Crystal & Symmetry & Case & Functional & Remark & Smallest-magnitude principal value of the ¹⁷⁷Hf hyperfine tensor [MHz] & ¹⁷⁷Hf HFC principal value A$_{ii}$ (second largest in magnitude) [MHz] & Largest-magnitude principal value of the ¹⁷⁷Hf hyperfine tensor [MHz] \\
\hline
polar orthorhombic HfO$_2$ & Pca2$_1$ & point defect Ti$_{\mathrm{Hf}}$, charge +1, spin 1/2, about C1 symmetry, nucleus: Hf with 7 O at 2.09 to 2.23 Å, 2.13 Å from the atom with the most spin & DFT-HSE06 & hardly checked against measurements for such a metal; a lower, rearranged state exists; the electron may be partly the host's own; the isotropic part lacks core polarization & -16.0 & -16.2 & -17.7 \\